Formula & System & Method & Remark & Result \\
\hline
C$_2$H$_6$ on the (10$\bar{1}$1) surface of ruthenium & - & rev-vdW-DF2 & this method missed its lab check & adsorption energy (negative if bound) -0.36 eV; formation energy (against CH4(g) and H2(g)) 0.36 eV \\
B$_2$H$_6$ on the 2×1 reconstructed Ge(100) surface terminated by one Cl per dimer atom & molecularly adsorbed at 0.78 per nm² & ωB97M-V//r²SCAN+rVV10 & not checked against measurements & adsorption energy (negative if bound) -0.20 eV \\
aniline adsorbed on Si(111), with one H on each top Si atom & molecularly adsorbed at 0.87 per nm² & RPA+rSE@PBEsol//r²SCAN+rVV10 & not checked against measurements & adsorption energy (negative if bound) -0.38 eV \\
atomic fluorine adsorbed on the AlN(10$\bar{1}$0) surface with one NH$_2$ on each topmost Al atom and one H on each topmost N atom & coverage of 1.08 nm⁻² & r²SCAN+rVV10 & not checked against measurements & adsorption energy (negative if bound) -2.66 eV; adsorption energy (against half a free F2 molecule) -1.80 eV \\
SiF$_4$/fluorinated α-Al$_2$O$_3$(0001) (15.3 bridging F nm⁻²) & molecularly adsorbed at 0.73 per nm² & rev-vdW-DF2//r²SCAN+rVV10 & not checked against measurements & adsorption energy (negative if bound) -0.18 eV \\
adsorbed SiH$_3$F on Ni/Si-terminated NiSi(111) & - & r²SCAN+rVV10//rev-vdW-DF2 & the same calculation in rev-vdW-DF2 missed its lab check & adsorption energy (negative if bound) -0.33 eV; formation energy (against HF(g), SiH4(g) and H2(g)) -1.48 eV \\
NH3 adsorbed on Mo(110) precovered with 1.1 C6H6 per nm² & 1.75 nm² cell & r²SCAN+rVV10//rev-vdW-DF2 & the same calculation in rev-vdW-DF2 missed its lab check on clean surfaces & adsorption energy (negative if bound) -1.11 eV \\
SiHCl3 adsorbed on Si-terminated C54-TiSi2(111) & - & optB88-vdW//rev-vdW-DF2 & the same calculation in rev-vdW-DF2 missed its lab check; an adsorbed state has a lower form, perhaps behind a barrier; a pose with a barely broken bond is lower; some starts fell apart, so it may be short-lived & adsorption energy (negative if bound) -0.48 eV; formation energy (against HCl(g), SiH4(g) and H2(g)) -2.97 eV \\
H2S adsorbed on InP(100)-(2×2), ending in P dimers with one H each & coverage 0.72 per nm², intact & rev-vdW-DF2//r²SCAN+rVV10 & not checked against measurements & adsorption energy (negative if bound) -0.34 eV \\
SiMe3(NHSiMe3) adsorbed on bare Co(0001) & coverage 0.68 per nm², intact & r²SCAN+rVV10 & this method missed its lab check; at best metastable, as a reacted form is lower in r2SCAN+rVV10 & adsorption energy (negative if bound) -0.80 eV \\
adsorbed CH$_2$ on a bare monoclinic ZrO$_2$ ($\bar{1}$11) surface & molecularly adsorbed at 0.75 per nm² & HSE06-D3//r²SCAN+rVV10 & not checked against measurements & adsorption energy (negative if bound) -3.23 eV \\
Zn(C$_2$H$_5$)F on the (111) surface of rhodium & - & optB88-vdW//rev-vdW-DF2 & the same calculation in rev-vdW-DF2 missed its lab check; some starts fell apart, so it may be short-lived & adsorption energy (negative if bound) -1.37 eV; formation energy (against Zn(s), CH4(g), HF(g) and H2(g)) 0.31 eV \\